First-principles data

According to r2SCAN+D3(BJ)+SOC, the orthorhombic Ga₂In₃As₃Sb₂ (100) surface (Imm2) (6.5 Å film) (remark: doubtful: it includes the strain energy of another functional's geometry) has a surface energy of 0.7 J/m^2.